Calculated properties

AgGa₃As₂Te₂ [P4̄m2] | HSE06 | computed Eg (direct) 0.673 eV
Ga2S3 [Imm2] | PBE0 | computed Eg (direct) 3.449 eV [experiment: Ga2S3 (Cc): band gap = 2.8 eV]
rutile TiO₂ [P4₂/mnm] | LC-ωPBE | computed Eg (direct) 8.774 eV [experiment: smallest direct gap = 3.2 eV (rutile)]
La₄O₄TeS [Cmmm], (100) in-plane biaxial strain of -0.8% | MN15-L | computed Eg (direct) 2.688 eV
In2TeSe [Cm], +3% uniaxial strain along [010] | HISS+SOC | computed Eg (direct) 1.574 eV
Hf₂N₂Te [Immm] | DSH | computed Eg (direct) 1.602 eV
GeSi₂C₃ [Cm], +2% biaxial strain in (001), no Poisson relaxation | r2SCAN | computed Eg (direct) 2.000 eV
Sn₂HfSiO₆ [R3], (0001) in-plane biaxial strain of -2% | GW (G0W0@HSE06) | computed Eg (direct) 5.039 eV